DFT results

Compound, Symmetry, System, Functional, Result, experiment
monoclinic AlN8Sc7, #12, -2.4% uniaxial deformation along [100], GGA-PBEsol, lattice constant a 13.35 Å; b lattice parameter 3.149 Å; lattice parameter c 10.32 Å; D_calc 4.392 g/cc; ⟨d_NN⟩ 2.150 Å; shortest Sc nearest-neighbour distance 2.152 Å, -
monoclinic S5V2, #10, at 3 GPa, GGA-PBEsol, lattice constant a 4.508 Å; b lattice parameter 4.622 Å; lattice parameter c 7.075 Å; D_calc 3.125 g/cc; ⟨d_NN⟩ 2.155 Å; mean distance between the vanadium site and the 6 closest atoms 2.294 Å, S5V2 (phase not stated) at ambient pressure: density 3 g/cm³ (specific gravity)
WMoS2Te2, P-6m2, +0.8% biaxial strain in the (0001) plane, rVV10, lattice constant a 3.426 Å; lattice parameter c 13.28 Å; D_calc 7.374 g/cc; ⟨d_NN⟩ 2.617 Å; shortest W nearest-neighbour distance 2.745 Å; first-shell W bond distance (max.) 2.745 Å, -
Mo2Se3Te, Imm2, +1.5% biaxial strain in the (010) plane, PBE+D3(BJ), lattice constant a 3.383 Å; b lattice parameter 25.91 Å; lattice parameter c 5.848 Å; D_calc 7.210 g/cc; ⟨d_NN⟩ 2.569 Å; shortest Se nearest-neighbour distance 2.528 Å, -